With HSE06+D3(BJ), we obtain for C22H25Br2NO2S2Sn (space group P-1) a formation enthalpy of -0.09 eV/atom. With HSE06, we obtain for Hf$_4$AuGeC$_2$ (space group P-6m2) a formation enthalpy of -0.84 eV/atom. With WC, we obtain for Li$_2$NiIn (space group F-43m) a formation enthalpy of -0.21 eV/atom. Calculations on ScPdNiGa (space group P6$_3$mc) with GGA-PBEsol yield a formation enthalpy of -0.71 eV/atom. With RPA@PBEsol, we obtain for CoAu$_2$Sn$_2$ (space group P3m1) (remark: doubtful: it includes the strain energy of another functional's geometry) a formation enthalpy of 0.01 eV/atom. Calculations on Hg$_3$Be$_2$Se$_4$Te (space group R3m) with LDA (remark: doubtful: it includes the strain energy of another functional's geometry) yield a formation enthalpy of -0.24 eV/atom. With r²SCAN, we obtain for Y4N2STeSe (space group No. 2) (ordered P-1 structure with 60% unlike-atom pairs) a formation enthalpy of -2.09 eV/atom. Calculations on Pb$_4$GeS$_4$Se (space group R3m) with LDA (remark: doubtful: it includes the strain energy of another functional's geometry) yield a formation enthalpy of -0.64 eV/atom. Calculations on Cu$_2$MnGeSe$_4$ (space group Pmn2$_1$) with r²SCAN yield a formation enthalpy of -0.46 eV/atom. Calculations on HfZrNbSe$_6$ (space group P3m1) with PET-OMat-S (machine-learned potential) (remark: doubtful: it relaxed to a cell whose proportions differ from the given one's by over 8%) yield a formation enthalpy of -0.80 eV/atom. Calculations on TaSiC$_2$ (space group P-4m2) with GGA-PBEsol yield a formation enthalpy of 0.21 eV/atom. Calculations on Ta$_3$W$_2$CN$_4$ (space group P3m1) with GGA-PBEsol yield a formation enthalpy of -0.86 eV/atom. Calculations on CeCo2Al3 (space group P6/mmm) with r²SCAN (remark: doubtful) yield a formation enthalpy of -0.40 eV/atom. Calculations on BaNdPt$_4$ (space group F-43m) with GGA-PBEsol yield a formation enthalpy of -0.86 eV/atom. With GGA-PBEsol, we obtain for AgSn$_2$Sb (space group P4/mmm) a formation enthalpy of 0.12 eV/atom. Calculations on TiW5Al2 (space group P-4m2) with GGA-PBEsol yield a formation enthalpy of -0.13 eV/atom.